First-principles data

At the RPBE level, W self-diffusion along the Σ5 (310)[001] symmetric tilt grain boundary in bcc W (remark: the same calculation in r2SCAN missed its lab check) shows a VFE of W of 2.24 eV and a formation energy of the W self-interstitial atom (SIA) of 2.97 eV.